Calculated properties

[r2SCAN+rVV10] a free-standing (101) film of 8 cation layers cut from polar orthorhombic (Pca21) Hf0.5Zr0.5O2, polar axis c, Hf and Zr in alternate planes, with 3 HF taken up on each face per 37 Å² cell (remark: not checked against measurements; it may have no barrier to the lower form; only metastable): interlayer spacing between cation layers 7 and 8 (numbered from the positively polarized surface) = 1.835 angstrom
[r2SCAN+rVV10] 10-cation-layer α-Ga₂O₃(10-10) slab (corundum, R-3c) in vacuum, indices for (a, b, c) = (5.0, 5.0, 13.4) Å, 7 H₂O(ads) per 67 Å² on each side (remark: not checked against measurements; some molecules are loosely bound and turn easily; sensitive to the arrangement of H): interplanar spacing of cation planes 7 and 8, indexed from the surface with the higher vacuum energy level = 1.448 angstrom, interplanar spacing of cation planes 8 and 9, indexed from the surface with the higher vacuum energy level = 1.427 angstrom, interplanar spacing of cation planes 9 and 10, indexed from the surface with the higher vacuum energy level = 1.475 angstrom